DFT results

Sc2Pt7Al12 [P-6] by r²SCAN -> N(E_F) with SOC 0.33 per eV per atom, atomisation energy per atom including spin-orbit effects 5.11 eV atom⁻¹
BaV(SO4)2 [R-3] by r2SCAN+U -> energy separation to the next valence band of the same spin 0.12 eV
Sc2Ni3Sn2 [R3m] by r²SCAN -> d_NN(Sc–Ni) 2.63 Å, d_NN(Ni–Sn) 2.64 Å
Ag4MgO6 [R-3m] by r²SCAN -> density of states effective mass for electrons 4.3 mₑ, 300 K effective density of conduction-band states N_C 2.2e+20 cm^-3, energy offset of the second conduction band from the first 0.59 eV, hole effective mass m_h* 2.5 mₑ, density of states effective mass of holes 5.1 mₑ, effective DOS N_v (T = 300 K) 2.9e+20 cm^-3
Ba2NiPd [R3m] by r2SCAN+rVV10 -> colour parameter L* 72, CIELAB a* 3, colour coordinate b* -2, C* 3
CaSnSeS [Pmm2] by r2SCAN+rVV10 -> hole eff. mass (b direction) 0.043 mₑ, a-axis hole effective mass 0.069 mₑ, m_h* along c 0.11 mₑ
La4PdAgAu2 [R-3m] by r²SCAN -> worst-axis resistivity scaling figure of merit ρ_0 × λ 13.9 ×10⁻¹⁶ Ω m²
GdAl2Si2 [P-3m1] by r²SCAN -> Al quadrupolar coupling constant C_Q (absolute value) 0.822 MHz, Al NQR frequency ν_NQR (highest line) 0.247 MHz, principal EFG component V_zz at the Si site -0.64 ×10²¹ V/m², EFG asymmetry (Si) 0.00
CaPt2ZnGa [I-4m2] by r²SCAN -> absorptive part of the interband relative permittivity at 0.5 eV 45, absorptive part of the interband relative permittivity at 0.75 eV 32, absorptive part of the interband relative permittivity at 1 eV 28, absorptive part of the interband relative permittivity at 1.25 eV 23, absorptive part of the interband relative permittivity at 1.5 eV 15, absorptive part of the interband relative permittivity at 2 eV 13
TbMnO4 [I41/amd] by r2SCAN+U (remark: 4f levels left out) -> hull distance 118 meV/atom, density ρ 5.83 g/cm^3, total mag. moment w/o 4f contribution 0.00 μB per formula unit
Co3RuAl4 [P4/mmm], 99Ru Mössbauer spectrum by r²SCAN -> isomer shift (IS) at the Ru site relative to Ru metal -0.34 mm/s, nuclear quadrupole coupling constant of ruthenium 0.18 mm/s, principal EFG component V_zz at the Ru site 2.38 ×10²¹ V/m², EFG asymmetry (Ru) 0.91
Tl2PbPo2 [R-3m] by r2SCAN+rVV10 -> V/N 35.8 Å³ per atom
YAg7F12 [P-1] by r²SCAN -> E_f -1.81 eV atom⁻¹
La2Fe2C2N [C2/m] by r²SCAN -> total magnetic moment per atom 0.00 μB/atom
C10H20N2O2 [P-1] by r2SCAN+rVV10 -> electron occupation of the 2p subshell per carbon atom 2.9, VBM-referenced center of mass of the occupied C 2p partial DOS -4.22 eV, electron occupation of the 1s subshell per hydrogen atom 0.7, VBM-referenced center of mass of the occupied H 1s partial DOS -4.77 eV, electron occupation of the 2p subshell per oxygen atom 4.7, VBM-referenced center of mass of the occupied O 2p partial DOS -2.62 eV
TiTeSe [P2/m] by r2SCAN+rVV10 -> reflectivity (450 nm) 33 %, reflectivity (550 nm) 34 %, reflectivity (633 nm) 39 %, reflectivity (650 nm) 40 %
Ba2Sr5Bi3P2 [I4/mmm] by r2SCAN+rVV10 -> N(E_F) with SOC 0.35 per eV per atom
Ca2AgAu4Al3 [P-4m2] by r²SCAN -> N(E_F) with SOC 0.41 per eV per atom
Cs2BeSe2 [Cmmm] by r2SCAN+rVV10 -> electron occupation of the 5p subshell per cesium atom 5.9, VBM-referenced center of mass of the occupied Cs 5p partial DOS -8.10 eV, electron occupation of the 4p subshell per selenium atom 4.9, VBM-referenced center of mass of the occupied Se 4p partial DOS -1.20 eV
Sr3Au2Sn [P4/mmm] by r²SCAN -> N(E_F) 0.53 per eV per atom
Mg2RhSi [P63/mmc] by r²SCAN -> Bader partial charge averaged over Mg sites 1.54 e, Bader partial charge averaged over Rh sites -2.77 e, Bader partial charge averaged over Si sites -0.30 e
Sr2FeN2 [P-1] by HSE06 -> calculated band gap 1.31 eV
Dy4MgRh [F-43m] by r²SCAN -> d_NN(Dy–Rh) 2.80 Å, nearest-neighbour Mg–Mg distance 3.06 Å, d_NN(Dy–Mg) 3.31 Å
NaCmCl4 [P-1] by r2SCAN+rVV10 -> calculated band gap 4.01 eV
beta-Sb2Te3 [C2/m] by r2SCAN+rVV10 -> absorptive part of the interband relative permittivity at 0.5 eV 16, absorptive part of the interband relative permittivity at 0.75 eV 39, absorptive part of the interband relative permittivity at 1 eV 52, absorptive part of the interband relative permittivity at 1.25 eV 71, absorptive part of the interband relative permittivity at 1.5 eV 45, absorptive part of the interband relative permittivity at 2 eV 34
C14H6F8Si [C2/c] by r²SCAN -> r2SCAN band gap without spin-orbit coupling 3.04 eV
Y3Au2Al7 [R-3m] by r²SCAN -> ħω_p 3.90 eV, rms electron group velocity at E_F 5.68 ×10⁵ m/s, product of electrical resistivity ρ and carrier mean free path λ 19.7 ×10⁻¹⁶ Ω m², ħω_p,min 3.31 eV, largest principal value of ω_p 4.16 eV, resistivity–mean free path product along the best axis 17.4 ×10⁻¹⁶ Ω m²
Y3RhPt2InGe2 [Amm2] by r²SCAN -> C11 148 GPa, C12 106 GPa, C13 102 GPa, C22 182 GPa, C23 74.1 GPa, C33 180 GPa
Ba3ZnON2 [P4/mmm] by r²SCAN -> average electron effective mass 0.60 mₑ
K2NiF4-type Sr2MnO4 by HSE06 -> calculated band gap 2.36 eV
CoSnGe [F-43m] by r²SCAN -> absorptive part of the interband relative permittivity at 0.5 eV 35, absorptive part of the interband relative permittivity at 0.75 eV 23, absorptive part of the interband relative permittivity at 1 eV 19, absorptive part of the interband relative permittivity at 1.25 eV 16, absorptive part of the interband relative permittivity at 1.5 eV 14, absorptive part of the interband relative permittivity at 2 eV 23
La2Ni3Ga [P63/mmc] by r²SCAN -> 400–700 nm absorption cross section per volume of a sphere in water in the small-particle limit 17 μm²/μm³, 700–1350 nm absorption cross section per volume of a sphere in water in the small-particle limit 4.5 μm²/μm³